Calculated properties

Compound & Space group & System & Method & Remark & E_surf [J/m²] \\
\hline
AmCl3 & #176 & (0001) slab, 4.1 Å slab & HSE06 & doubtful: it includes the strain energy of another functional's geometry & -0.06 \\
SrPt2Ge & #194 & (10-10) slab, 11.3 Å slab & r²SCAN & doubtful: the cell's symmetry or starting geometry may have kept it from a lower structure & 1.35 \\
YScGa & P4/nmm & (100) surface, 12.7 Å film & SOGGA & doubtful: it includes the strain energy of another functional's geometry & 1.32 \\
Au6Ag2Zn3 & C2/m & (100) surface, 4.6 Å film & PBEsol & - & 1.15 \\
MgRuNiGa & #216 & (110) slab, 10.5 Å slab & BEEF-vdW & doubtful: it includes the strain energy of another functional's geometry & 1.57 \\
Ca6AgGa5 & #65 & (010) slab, 7.7 Å slab & PBEsol & - & 0.86 \\
Nb2PdSi2 & P4/mbm & (100) surface, 12.8 Å film & HISS & doubtful: it includes the strain energy of another functional's geometry & 2.62 \\
PbHg4Se5 & Imm2 & (100) surface, 8.8 Å film & LDA & doubtful: it includes the strain energy of another functional's geometry & 0.36 \\